the reaction SiHF* → SiH* + F* on Si-terminated ZrSi2(021) (axes c < a < b) was studied in RPBE//rev-vdW-DF2 (remark: not checked against measurements), where its reaction energy (each species adsorbed separately) equals -0.21 eV.
Within RPBE//rev-vdW-DF2, CCHCO* dissociation into CHC* and CO* on Ir(100) (remark: not checked against measurements) is found to have a reaction energy (each species adsorbed separately) of -1.32 eV.
Within r2SCAN+rVV10, the reaction P(SiH3)3(g) + Cl* → P(SiH3)2* + SiH3Cl(g) (exchange with a surface group; the two bonds swap partners) at a surface Ge atom on Cl-covered Ge(001)-2×1 (slab model with a 2.56 nm² lateral cell) (remark: not checked against measurements) is found to have a reaction energy (from the separated reactants to the separated products) of -0.56 eV and a reaction energy (from the separated reactants to the adsorbed products, before desorption) of -0.40 eV.
Within r2SCAN+rVV10//rev-vdW-DF2, the reaction Si3H8* → SiH3SiH2* + SiH3* on Ru/Si-terminated CsCl-type RuSi(110) precovered with 2.1 tmm per nm² (0.97 nm² cell, tmm: trimethylenemethane) (remark: not checked against measurements; an adsorbate has partly split; it may split as it lands; a bond is so stretched that an adsorbate may be little more than its pieces) is found to have a reaction energy (each species adsorbed separately) of -0.43 eV.
The reaction Pt(MeCp)Me3 → Pt(MeCp)Me2* + Me* (dissociative adsorption) on bare Cu(111) facet (slab model with a 0.88 nm² lateral cell) was studied in rev-vdW-DF2//r2SCAN+rVV10 (remark: not checked against measurements; other bonds change too), where its reaction energy (from the separated reactants to the product) equals -1.34 eV.
Within RPBE//rev-vdW-DF2, CH2CH(CH)O* dissociation into CH2CHO* and CH* on Pt(111) (remark: not checked against measurements) is found to have a reaction energy (each species adsorbed separately) of -1.37 eV.
The etch step *Al + *NH2 + HI(g) → *Al-I + NH3(g) (HI turning NH2 into NH3) on (10-10)-oriented AlN with one Al–NH2 bond per surface Al and one N–H bond per surface N (simulation box with 0.93 nm² in-plane area) was studied in RPBE//r2SCAN+rVV10 (remark: not checked against measurements), where its reaction energy (from the separated reactants to the separated products) equals -0.46 eV and its reaction energy (from the separated reactants to the separated products, at the best site found) equals -0.55 eV.
BH3(a) → BH2(a) + H(a) on the Mo(321) surface with a preadsorbed chlorine density of 7.2 atoms/nm² (slab area 1.11 × 10⁻¹⁴ cm² per cell) was studied in optB88-vdW//rev-vdW-DF2 (remark: not checked against measurements; the layer rearranges into a higher form than its reference, and a lower one may exist), where its reaction energy (each species adsorbed separately) equals -0.46 eV.
the reaction Ti(N(CH3)2)3(Cp)* → Ti(N(CH3)2)3* + (Cp)* on N/Ti-terminated TiN(100) was studied in optB88-vdW//rev-vdW-DF2 (remark: this method puts whole depositions too far uphill), where its reaction energy (each species adsorbed separately) equals -1.25 eV.
The etch step *TaO + *Cl → TaOCl(g) (the Ta is an adatom, and takes Cl from the terrace) on Ta(110) with 4.9 Cl per nm² on its terrace (1.23 nm² cell) was studied in RPBE//r2SCAN+rVV10 (remark: not checked against measurements; its electronic state is in doubt; other bonds change too), where its reaction energy (to the adsorbed products, before desorption) equals -0.28 eV.
Within HSE06-D3(BJ)//r2SCAN+rVV10, the etch step (*Ge)GeCl3 + *Si-Cl → *Ge-*Si + GeCl4(g), where the two that stay were already bonded before the step (GeCl4 leaving, with a neighbour's Cl; once the site has reacted with 2 HCl) on Si0.5Ge0.5(100)-(2×1), with one Cl on each dimer atom (at the Ge that starts bonded to Cl at 2.15, Cl at 2.15, Cl at 2.16 and Ge at 2.49 Å, whose 2.49 Å bond breaks, 1.22 nm² cell) (remark: not checked against measurements; includes the strain of a crowded layer; one random arrangement of the alloy) is found to have a reaction energy (to the separated products, at the best site found) of 1.93 eV.
Within RPBE//rev-vdW-DF2, CH3CH2OH(a) → CH3CH2O(a) + H(a) on the Ru(0001) surface with a preadsorbed chlorine density of 5.9 atoms/nm² (slab area 1.02 × 10⁻¹⁴ cm² per cell) (remark: not checked against measurements) is found to have a reaction energy (each species adsorbed separately) of 0.42 eV.
NO* + * → N* + O* on Rh(100), with * a surface site was studied in optB88-vdW//rev-vdW-DF2 (remark: not checked against measurements), where its reaction energy (each species adsorbed separately) equals -0.95 eV.
the reaction acac* → CH3C(CH)O* + CH3CO* on Al/Cu-terminated η2-CuAl(001) (axes b < c < a) (acac: acetylacetonate) was studied in optB88-vdW//rev-vdW-DF2 (remark: not checked against measurements), where its reaction energy (each species adsorbed separately) equals -0.09 eV.
the reaction Ti(CH3CH(CH3)O)4* + H* → Ti(CH3CH(CH3)O)3* + CH3CH(CH3)OH* on Si/Ti-terminated Ti5Si3(0001) was studied in rev-vdW-DF2 (remark: this method puts whole depositions too far uphill; the program warned about an electronic state), where its reaction energy (each species adsorbed separately) equals 1.31 eV.
Within RPBE//r2SCAN+rVV10, the reaction O-H* + O-Ta(NtBu)(NEt2)2* → (O)2Ta(NtBu)(NEt2)* + HNEt2 (later ligand exchange; following O-H* + Ta(NtBu)(NEt2)3 → O-Ta(NtBu)(NEt2)2* + HNEt2; the grafted Ta is bonded to one O and one OH of the surface) on La2O3 (0001) (hexagonal, hydroxylated, 10.0 OH/nm²) (slab model with a 1.20 nm² lateral cell) (remark: not checked against measurements) is found to have a reaction energy (to the separated products, at the best site found) of -1.16 eV.
Within optB88-vdW//rev-vdW-DF2, the reaction Hf(CH3O)(MeCp)2(CH3)* + H* → Hf(CH3O)(MeCp)(CH3)* + MeCpH* on Si-terminated HfSi(210) (axes b < c < a) (MeCpH: 1-methylcyclopentadiene) (remark: this method puts whole depositions too far uphill) is found to have a reaction energy (each species adsorbed separately) of -0.39 eV.
Within RPBE//rev-vdW-DF2, decomposition of surface-bound cyclo[CH(SiCl3)CHCHCHCH] to surface cyclopentadienyl and surface SiCl3 on Mo5Si3(110) terminated by Si (remark: not checked against measurements) is found to have a reaction energy (each species adsorbed separately) of 0.25 eV.
Within RPBE//rev-vdW-DF2, the reaction CH3CH(CH2)OH* → CH3C(CH2)OH* + H* on W(110) (remark: not checked against measurements) is found to have a reaction energy (each species adsorbed separately) of -0.49 eV.
Within r2SCAN+rVV10//rev-vdW-DF2, the reaction HfH(cyclo[CCHCHCHCH])Cp(NH)* → Hf(cyclo[CCHCHCHCH])Cp(NH)* + H* on Hf/N-terminated HfN(100) (remark: this method puts whole depositions too far uphill) is found to have a reaction energy (each species adsorbed separately) of 0.37 eV.
Within RPBE//rev-vdW-DF2, the reaction SiCl2I* → SiCl2* + I* on Ni/Si-terminated NiSi(010) (axes b < a < c) (remark: not checked against measurements) is found to have a reaction energy (each species adsorbed separately) of -0.70 eV.
Within rev-vdW-DF2 on r2SCAN+rVV10 geometries, the reaction P=O + HCl → P(Cl)-OH of one molecule with one P=O bond in borophosphosilicate glass with three B and two P to 14 Si (modelled as Si28B6P4O75) (at one 1.45 Å bond picked for a low transition state and for a low product, with the attacked P bonded to 4 O, and the double bond's O to 1 P) (remark: the same calculation in r2SCAN+rVV10 missed its lab check on reaction energies; the glass is a bond-switching model) is found to have a reaction energy (from the free gas and the empty glass, negative if favourable) of 0.26 eV.
The reaction Si-H + HBr → Si-Br + H2 of one molecule with one Si-H bond in amorphous Si40C44H60 (SiC:H, [H] = 42 at.%) (at one 1.49 Å Si–H bond selected for a low product energy, attacked Si coordinated by 1 H and 3 C, leaving H by 1 Si) was studied in r2SCAN on r2SCAN+rVV10 geometries (remark: the same calculation in r2SCAN+rVV10 missed its lab check on reaction energies; the glass is a bond-switching model), where its reaction energy (from the free gas and the empty glass, with the by-product removed to the gas, negative if favourable) equals -0.81 eV.
The etch step *Zr + *OH + HBr(g) → *Zr-Br + H2O(g) (HBr turning OH into H2O; once the site has reacted with 1 HBr) on bare monoclinic ZrO2(001) slab (simulation box with 1.07 nm² in-plane area) was studied in rev-vdW-DF2//r2SCAN+rVV10 (remark: not checked against measurements; other bonds change too; the surface is metastable, as it has a lower form), where its reaction energy (from the separated reactants to the separated products) equals -0.12 eV, its reaction energy (from the separated reactants to the adsorbed products, before desorption) equals -1.29 eV and its desorption energy of the gaseous product equals 1.17 eV.
SiHCl3* → SiHCl2* + Cl* on the Si-terminated tetragonal MoSi2(112) surface with 2.4 (CH3)3CN/nm² preadsorbed (slab area 1.65 × 10⁻¹⁴ cm² per cell) was studied in r2SCAN+rVV10//rev-vdW-DF2 (remark: not checked against measurements; the layer rearranges into a higher form than its reference, and a lower one may exist), where its reaction energy (each species adsorbed separately) equals -0.95 eV.
Al(CH2CHCH2)Cl2(ads) → AlCl2(ads) + CH2CHCH2(ads) on Ni2Al3(10-11) with Al termination was studied in optB88-vdW//rev-vdW-DF2 (remark: this method puts whole depositions too far uphill), where its reaction energy (each species adsorbed separately) equals -0.29 eV.
Within rev-vdW-DF2, SiHCl3* dissociation to SiHCl2* + Cl* on the Co/Si termination of CoSi(100), Cl-precovered at 8.5 nm⁻² (slab area 1.17 × 10⁻¹⁴ cm² per cell) (remark: not checked against measurements; the surface itself rearranges; the layer rearranges into a higher form than its reference, and a lower one may exist) is found to have a reaction energy (each species adsorbed separately) of 2.04 eV.
The reaction B-N + HCl → B-Cl + H-N of one molecule with one B-N bond in amorphous sp²-bonded BN (mean over 3 typical bonds) was studied in PBE0-D3(BJ) on r2SCAN+rVV10 geometries (remark: the same calculation in r2SCAN+rVV10 missed its lab check on reaction energies; the glass is a bond-switching model; many such bonds gave no path), where its reaction energy (from the free gas and the empty glass, negative if favourable) equals 0.36 eV.
The reaction Hf-O + HBr → Hf-Br + H-O of one molecule with one Hf-O bond in HfSiO4 in the amorphous state (for one 2.11 Å bond chosen as representative, with 6 O around the Hf under attack and 1 Si plus 2 Hf around the leaving O, at 92° and 135° to the bond) was studied in r2SCAN+rVV10 (remark: this method missed its lab check on reaction energies; a learned potential made the glass; other bonds change too; the search is unsure in glasses with a metal; the attacked bond doesn't fully break), where its reaction energy (from the free gas and the empty glass, negative if favourable) equals 1.12 eV.
The etch step (*F)(*S)(*SH)ZnF → the surface without it + ZnF2(g) (ZnF2 leaving; once the site has reacted with 2 HF) on bare cubic zinc-blende ZnS(110) (periodic surface cell, 1.22 nm² in area) was studied in r2SCAN+rVV10 (remark: not checked against measurements), where its reaction energy (to the separated products) equals 1.67 eV.
Within PBE0-D3(BJ) on r2SCAN+rVV10 geometries, the reaction Se-Se + HCl → Se-Cl + H-Se of one molecule with one Se-Se bond in amorphous GeSe2 (at one 2.35 Å bond picked as typical, with the attacked Se bonded to 1 Se and 1 Ge, and the leaving Se to 1 Se and 1 Ge at an angle of 99° to the bond) (remark: the same calculation in r2SCAN+rVV10 missed its lab check on reaction energies; a learned potential made the glass) is found to have a reaction energy (from the free gas and the empty glass, negative if favourable) of 0.55 eV.
the elementary step cyclo[CH(SiH2)CHCHCHCH]_ads → Cp_ads + SiH2_ads at the cobalt/silicon-terminated CoSi2(110) surface was studied in RPBE//rev-vdW-DF2 (remark: not checked against measurements), where its reaction energy (each species adsorbed separately) equals 0.12 eV.